Calculated properties

Compound; Space group; Case; Functional; Remark; Result
rutile SnO2; P42/mnm; -1% uniaxial strain along [001]; rigid-ion Morse (force field); -; "energy relative to the unstrained cell 1.344 meV/atom; uniaxial stress, positive in tension -3.593 GPa"
ReO3-type tungstic oxide; -; -3% uniaxial strain along [110]; vdW-DF-C09; -; "energy relative to the unstrained cell 8.822 meV/atom; uniaxial stress, positive in tension -6.709 GPa"
W2SeTe3; P3m1, #156; -0.8% biaxial strain in the (0001) plane; SevenNet-l3i5+D3(BJ) (machine-learned potential); -; "energy relative to the unstrained cell 1.529 meV/atom; mean in-plane stress, positive in tension -1.331 GPa"
SD-Li2PNO2; -; +3% biaxial strain in the (010) plane, other dimensions held; PBEsol; -; "energy relative to the unstrained cell 10.65 meV/atom; mean in-plane stress, positive in tension 6.150 GPa"
Ti2PbSrO6; Imm2, #44; +3% uniaxial strain along [001]; PBE+U; doubtful: it includes the strain energy of another functional's geometry; energy relative to the unstrained cell 10.60 meV/atom
dihafnium sulfide (Hf2S); P63/mmc, #194; +0.75% biaxial strain in the (11-20) plane; PET-MAD-S 1.6 (machine-learned potential); -; "energy relative to the unstrained cell 1.715 meV/atom; mean in-plane stress, positive in tension 1.812 GPa"
NbLaPb2O6; Pmm2, #25; -3% uniaxial strain along [001]; PBE; -; "energy relative to the unstrained cell 1.748 meV/atom; uniaxial stress, positive in tension -0.998 GPa"
Ag2ClBr; R-3m, #166; -1.5% biaxial strain in the (0001) plane; PET-OMat-S (machine-learned potential); -; "energy relative to the unstrained cell 1.384 meV/atom; mean in-plane stress, positive in tension -0.621 GPa"
LiBe2SiGe; P4/nmm; -1.5% biaxial strain in the (001) plane, other dimensions held; LDA; -; "energy relative to the unstrained cell 3.939 meV/atom; mean in-plane stress, positive in tension -3.111 GPa"
SnScGeSbSe5; P3m1, #156; -2% biaxial strain in the (0001) plane; rVV10; -; "energy relative to the unstrained cell 6.174 meV/atom; mean in-plane stress, positive in tension -1.931 GPa"
W2NbTaO8; Cmm2, #35; +1% biaxial strain in the (010) plane; PET-OMat-S (machine-learned potential); doubtful: it relaxed to a cell whose proportions differ from the given one's by over 8%; "energy relative to the unstrained cell 3.838 meV/atom; mean in-plane stress, positive in tension 4.713 GPa"
rhombohedral tetraaluminium tricarbide; -; +3.6% biaxial strain in the (11-20) plane, other dimensions held; SevenNet-l3i5 (machine-learned potential); -; "energy relative to the unstrained cell 35.46 meV/atom; mean in-plane stress, positive in tension 12.65 GPa"